{"compound": "BaInAgSSe2", "space_group": "Cmcm", "method": "r²SCAN", "volume [Å³ per atom]": 25.4}